DFT results

With LAK on r²SCAN geometries, we obtain for a Zn atom (neighbours O at 1.92, 1.93, 2.02 and 2.03 Å; nearest metal Zn at 2.74 Å; 2.27 Å from the defect) at interstitial H (charge +1; as a hydroxyl; nearest metals Zn at 2.3 Å, In at 2.4 Å, In at 2.6 Å, In at 2.7 Å and In at 3.5 Å) in a-In–Ga–Zn–O with cation ratio In:Ga:Zn = 3:2:1 (remark: such values missed their lab check; a learned potential made the glass) a QCC C_Q for Zn-67 of -22.6 MHz and an EFG asymmetry parameter η of 0.89.
Calculations on interstitial F diffusion in CoSi₂ (space group Fm-3m) (HF and H₂ partial pressures of 1 bar each, dilute-solution approximation, compound formation neglected) with PBEsol + harmonic transition-state theory on rescaled r²SCAN geometries and vibrations (remark: not checked against measurements; reaching this path from the most stable site may cost more) yield a base-10 logarithm of the permeability in atoms per meter per second at 100 °C of -30.3, a base-10 logarithm of the permeability in atoms per meter per second at 400 °C of -8.7 and a base-10 logarithm of the permeability in atoms per meter per second at 800 °C of 1.5.
Calculations on a Si atom (bonded to 1 H at 1.69 Å and 4 Si at 2.34 to 2.54 Å; bonded to the added H; 8.0 Å into the Si from the other interface) at interstitial H (charge -1; 8.9 Å into the Si from the interface) in a stack of SiO₂/Si(001) stack with r²SCAN ΔSCF on HSE06 geometries (remark: atoms' shifts narrowly missed their lab check; one small model of the interface; the frozen core made Si's shifts 12% too large in test molecules) yield an EB(Si 2p, with defect) − EB(Si 2p, same atom without defect) of -0.49 eV.
With r²SCAN, we obtain for the Ti-O pair (Ti_Si–Oᵢ) in 4H-SiC (4H polytype, charge 0, on the C site with 4 Si at 1.88 to 1.90 Å and the Si site with 4 C at 1.88 to 1.89 Å, atom: C with 1 O at 1.41 Å, 2 Si at 1.81 Å and 1 Ti at 2.04 Å, 1.4 Å from the defect) a ground-state Bader charge of C of -1.24 e and a C Bader charge variation ΔQ with respect to the perfect lattice of 1.49 e.